{"formula": "Bi1 La2 Li3 O12 Te2", "sg": "I4122", "xc": "r²SCAN", "formation enthalpy [eV/atom]": -2.19}
{"formula": "Fe2 Gd1 Na1 O12 Ti4", "sg": "P42mc", "xc": "r2SCAN+U", "remark": "without LO-TO splitting", "highest optical phonon frequency at Γ [cm⁻¹]": 792}
{"formula": "B2 ScRu", "sg": "Pm-3m", "xc": "r2SCAN, with independent particles", "365 nm k value of the film": 2.17, "optical constant n of the film at a wavelength of 365 nm": 3.66}
{"formula": "NaCa2Lu2AsS4", "sg": "C2/m", "case": "carriers: holes", "xc": "HSE06", "HSE06 hole effective mass along the lightest direction [m_0]": 0.24, "mh* in the heaviest direction (HSE06) [m_0]": 2.00, "assured hole DOS mass mdh calculated with the HSE06 hybrid functional [m_0]": 0.79, "p-type Fermi surface complexity factor calculated with the HSE06 hybrid functional": 1.7, "assured hole complexity factor calculated with the HSE06 hybrid functional": 1.7, "HSE06 minimum direct VB1–VB2 splitting near the VBM [eV]": 0.86}
{"formula": "ordered W0.75Mo0.25 (111)", "sg": "Pm-3n", "xc": "r2SCAN+rVV10", "work function [eV]": 4.38}
{"formula": "I1 La4 Se4", "sg": "I4/m", "xc": "r2SCAN+rVV10", "reflectance contrast between polarisations at 555 nm [points]": 7}
{"formula": "Ca2 Hg11 Pb5", "sg": "P-62m", "xc": "r²SCAN", "theoretical density [g cm⁻³]": 11.33, "decomposition energy (negative if stable) [meV per atom]": 54, "E_coh per atom [eV/atom]": 1.44, "N(EF) [per eV per atom]": 0.35}
{"formula": "C16 P1 Si15", "sg": "I-43m", "xc": "r²SCAN", "rigidity modulus [GPa]": 189, "Young's modulus [GPa]": 445}
{"formula": "F3 Li3 Mg1 Ni1 O2", "sg": "I4mm", "xc": "r²SCAN", "volume [Å3/atom]": 8.6}
{"formula": "SrNb2O6", "sg": "P21/c", "case": "(011) surface", "xc": "r²SCAN", "surface energy γ [J/m^2]": 0.97}
{"formula": "Ac1 F1 O1", "sg": "F-43m", "xc": "r²SCAN", "magnetic moment [μ_B/atom]": 0.00}
{"formula": "Bi1 Ni1 O21 Pb6 Si6 Tl1", "sg": "R-3", "case": "temperature: 300", "xc": "Boltzmann equation in r2SCAN", "average frequency-normalised phonon broadening at 300 K at the r2SCAN level [%]": 10.7}